Calculated properties

Within r2SCAN+U, SnNiNa2O4 [P2/m] is found to have a mass per unit volume of 5.32 g/cm³ and an E_hull (compound itself excluded from the hull) of 9 meV atom⁻¹. Nb3TaCu2O11 [C2/c] was studied in r2SCAN+U, where its mass per unit volume equals 6.02 g/cm³ and its E_hull (compound itself excluded from the hull) equals 31 meV atom⁻¹. Cs3Al3OSe4S [P-1] was studied in r²SCAN, where its mass per unit volume equals 3.54 g/cm³ and its cohesive energy E_c equals 4.02 eV atom⁻¹. Within r²SCAN, FeMnSi4 [Cmce] is found to have a mass per unit volume of 4.92 g/cm³, an E_hull (compound itself excluded from the hull) of 3 meV atom⁻¹ and a cohesive energy E_c of 4.69 eV atom⁻¹.